Calculated properties

formula, case, theory, remark, initial-state part of the V 2p3/2 shift (relative to V bonded to O and 3 Cl in gaseous VOCl3) [eV]
(101)-oriented α-cristobalite SiO₂ with a single-silanol surface concentration of 4.9 × 10¹⁴ cm⁻², "V atom (in Cl2OV; bonded to O and 2 Cl, and to O of the surface) of the adsorbed product of the step O-H* + VOCl3 → O-VOCl2* + HCl, adsorbate coverage of 0.61 per nm²", r²SCAN ΔSCF on r²SCAN+rVV10 geometries, not checked against measurements; the product may have lower forms; less sure for a transition metal in a compound, 0.18